CH3C(CH2)NH* → CH3C(CH2)N* + H* on the Si-terminated NiSi2(111) surface by harmonic transition-state theory on r2SCAN+rVV10//rev-vdW-DF2 (remark: the same calculation in rev-vdW-DF2 missed its lab check on barriers) → log10 k_fwd (s⁻¹) at 200 °C 0.9, log10 k_fwd (s⁻¹) at 300 °C 3.0, log10 k_fwd (s⁻¹) at 400 °C 4.4, log10 of the reverse rate coefficient in s⁻¹ per surface site at 300 °C, for unit coverages of the reacting species 2.8